formula, symmetry, system, method, result
alpha-WP2, -, -3% uniaxial strain along [100], vdW-DF-cx, density of states N(E) averaged over approximately E_F ± 0.2 eV 0.279 states/eV per atom
V2CGe, R3m, -, r²SCAN, "density of states N(E) averaged over approximately E_F ± 0.2 eV 0.645 states/eV per atom; avg. Fermi velocity v_F 2.946 10⁵ m/s; Drude ħω_p (rms average over x, y and z) 3.949 eV; in-plane Drude plasma frequency 4.273 eV; Drude plasma energy ħω_p along the c axis 3.204 eV; mean ρ_0 × λ over crystal directions 12.70 10⁻¹⁶ Ω m²"